Task: estimate the ωB97X-D3(BJ) result for gaseous GaF3(thf)⁻ (doublet, in loosely held pieces, anion of: trifluoro(tetrahydrofuran)gallium).
Answer: shortest Ga-F distance 1.828 Å and Ga-O distance 5.141 Å

Q: What does ωB97X-D3(BJ) give for gaseous GaF3(NHMe2)⁻ (doublet, in loosely held pieces, anion of: (dimethylamine)trifluorogallium)?
A: The shortest Ga-F distance is 1.825 Å and the Ga-N distance is 3.910 Å.

Q: What does ωB97X-D3(BJ) give for gaseous GaF3(C2H4)⁺ (doublet, in loosely held pieces, cation of: (ethylene)trifluorogallium)?
A: The shortest Ga-F distance is 1.699 Å and the shortest Ga-C distance is 3.471 Å.

Task: estimate the PBE0-D3(BJ) result for gaseous GaF3(OH2).
Answer: shortest Ga-F distance (centre to ligand) 1.729 Å, longest Ga-F distance (centre to ligand) 1.744 Å, Ga-O distance (centre to ligand) 2.042 Å, intrinsic atomic orbital charge on the central Ga 1.52 e and Bader charge on the central Ga 2.10 e